## a-SiO$_2$ terminated by OH at an areal density of 4.1 nm⁻², band of the antisymmetric Hf-Cl stretch of Cl bonded to Hf (mixed with the torsion of OH bonded to Si; one mode per cell) at the reacting site after the step O-H* + HfCl4 → O-HfCl3* + HCl, 1.5 nm² per periodic cell
GGA-PBEsol results
remark: not checked against measurements; one small patch, and a learned potential made the glass; the product may have lower forms; less sure, as it couples to atoms that were held; rough, from few k-points
per-cell infrared absorption intensity summed over x and y in the surface plane: 15 km/mol

## InGaZnO$_4$ (amorphous, 6.9 surface OH per nm²), adsorbed product of the step O-H* + SiMe3(NMe2) → O-SiMe3* + HNMe2, surface concentration Γ = 0.86 nm⁻²
r2SCAN on r2SCAN+rVV10 geometries results
remark: one small patch, and a learned potential made the glass; the surface is metastable, as it has a lower form; the product may have lower forms
adsorbate-induced VL shift vs. the surface before adsorption: 0.09 eV